La3Y3Si4 (space group Amm2, no. 38) | DFT (r2SCAN) | ⟨V_Bader⟩(La): 27.6 Å^3 | ⟨V_Bader⟩(Y): 18.6 Å^3 | ⟨V_Bader⟩(Si): 29.5 Å^3
LaGaZrO5 (space group C2/c, no. 15) | DFT (r2SCAN) | ⟨V_Bader⟩(La): 19.1 Å^3 | ⟨V_Bader⟩(Ga): 8.9 Å^3 | ⟨V_Bader⟩(Zr): 10.0 Å^3 | ⟨V_Bader⟩(O): 14.8 Å^3
Sc6Ru5Ir (space group Immm, no. 71) | DFT (r2SCAN) | ⟨V_Bader⟩(Sc): 9.9 Å^3 | ⟨V_Bader⟩(Ru): 22.3 Å^3 | ⟨V_Bader⟩(Ir): 24.8 Å^3
Ca2Au2Sn (space group Immm, no. 71) | DFT (r2SCAN) | ⟨V_Bader⟩(Ca): 14.4 Å^3 | ⟨V_Bader⟩(Au): 30.6 Å^3 | ⟨V_Bader⟩(Sn): 32.6 Å^3